Calculated properties

| Formula | Symmetry | Case | Theory | Work function φ [eV] | experimental value |
|---|---|---|---|---|---|
| LaAgSi2 (lanthanum silver silicide) | Cmcm | (131) surface plane | r2SCAN | 4.02 | - |
| Cu3Au-type PaIr3 | - | (211) surface plane | r2SCAN | 4.11 | - |
| intermetallic Ta7Mo5 | Cmmm | (201) surface plane | r2SCAN | 4.71 | - |
| ThFe2SiC | Cmcm | (112) surface, no spin | r²SCAN+rVV10 | 3.70 | - |
| CaFeO3 | Pnma | (121) surface | r2SCAN | 5.82 | - |
| intermetallic Zn5Al7 | P-3m1 | (01-14) surface plane | r2SCAN | 4.18 | - |
| YbPd3B | Pm-3m | (110) surface | r²SCAN+rVV10 | 3.88 | - |
| A15 Nb3Ir | - | (221) surface plane | r²SCAN+rVV10 | 3.93 | - |
| BaGaN (barium gallium nitride) | P4/nmm | (111) surface plane | r2SCAN | 2.98 | - |
| Mg3RhSn | Cmcm | (011) surface | PBEsol | 3.47 | - |
| Mn5Si3-type pentatitanium trisilicide | - | (10-10) surface plane | r2SCAN | 4.59 | Ti5Si3 (P63/mcm): work function = 3.71 eV |
| intermetallic PaAu2 | P6/mmm | (11-22) surface plane | r²SCAN+rVV10 | 3.78 | - |